At the r2SCAN+rVV10 level, a Br atom (bonded to 3 Rh of the surface) of reacted HBr (split into Br (on Rh) and H (on Rh)) on bare Rh(111) (coverage 1.01 per nm²) (remark: other products may be lower) shows a min. Br-Rh bond length (to surface) of 2.53 Å, a maximum Br–Rh bond distance to the substrate of 2.54 Å and a perpendicular height above the outermost heavy atom of the adsorbate-free substrate of 2.0 Å.